Simulation summary

- HfTiNiSi2 [I-4m2], Zr substituting for Hf, 1 in 5: optB86b-vdW (remark: doubtful: it includes the strain energy of another functional's geometry) substitutional energy -0.33 eV